With optB86b-vdW+SOC, we obtain for Mo₂AlSb₃ in P4̄m2 (lattice fixed to that of Nb₂AlSb₃) a density of states within about 0.2 eV of the Fermi level of 0.884 states/eV per atom.